grain boundary diffusion of B in bcc Mo along the Σ3(112)[1-10] symmetric tilt boundary | r2SCAN meta-GGA (remark: this method missed its lab check) | [1-10] diffusion activation energy, migration plus any defect formation 1.80 eV | [11-1] diffusion activation energy, migration plus any defect formation 1.86 eV | change in diffusion activation energy from bulk to boundary (direction of lowest activation energy) 0.52 eV | activation energy in the easiest direction minus the bulk value, plus the segregation energy -0.80 eV
Bi migration along the Σ9 (221)[1-10] symmetrical tilt grain boundary in fcc Cu | DFT (PBEsol) (remark: the same calculation in r2SCAN missed its lab check) | [1-10] diffusion activation energy, migration plus any defect formation 1.09 eV
O migration along the Σ9 (221)[1-10] symmetrical tilt grain boundary in fcc Rh | r2SCAN meta-GGA (remark: this method missed its lab check) | [1-10] diffusion activation energy, migration plus any defect formation 0.19 eV | [11-4] diffusion activation energy, migration plus any defect formation 1.53 eV | change in diffusion activation energy from bulk to boundary (direction of lowest activation energy) -1.34 eV | activation energy in the easiest direction minus the bulk value, plus the segregation energy -2.32 eV
Se diffusion in bulk fcc Ag | r2SCAN meta-GGA (remark: this method missed its lab check) | diffusion activation energy Q, including any defect formation 1.21 eV
GB self-diffusion in hcp Ti (along the (10-12)[1-210] symmetric tilt GB) | RPBE (remark: the same calculation in r2SCAN missed its lab check) | [1-210] diffusion activation energy, migration plus any defect formation 1.75 eV
W self-diffusion along the Σ11 (113)[1-10] symmetric tilt grain boundary in bcc W | DFT (PBEsol) (remark: the same calculation in r2SCAN missed its lab check) | [1-10] diffusion activation energy, migration plus any defect formation 2.57 eV | [33-2] diffusion activation energy, migration plus any defect formation 3.07 eV | change in diffusion activation energy from bulk to boundary (direction of lowest activation energy) -2.58 eV
migration of Cu along a Σ3 [1-10](112) symmetric tilt grain boundary in fcc-Al | r2SCAN meta-GGA (remark: this method missed its lab check) | [1-10] diffusion activation energy, migration plus any defect formation 0.80 eV | [11-1] diffusion activation energy, migration plus any defect formation 1.43 eV
Cu diffusion in the fcc Au matrix, away from grain boundaries | DFT (PBEsol) (remark: the same calculation in r2SCAN missed its lab check) | diffusion activation energy Q, including any defect formation 1.25 eV
copper diffusion along the (10-12)[1-210] symmetric tilt grain boundary in hexagonal close-packed ruthenium | RPBE (remark: the same calculation in r2SCAN missed its lab check) | [1-210] diffusion activation energy, migration plus any defect formation 3.39 eV | [10-1-1] diffusion activation energy, migration plus any defect formation 3.64 eV